formula	space group	case	method	lowest optical phonon at the zone centre (negative if imaginary) [cm⁻¹]
Mg2SrS3	No. 164	-	MACE-MPA-0 (machine-learned potential)	95.44
Y2Sc3In2N7	No. 160	-4.5% biaxial strain in the (0001) plane	r2SCAN	67.81
InS (indium(II) sulfide)	No. 166	-	SevenNet-0+D3(BJ) (machine-learned potential)	37.82
TaMnRh2	No. 123	-	MACE-MPA-0 (machine-learned potential)	105.3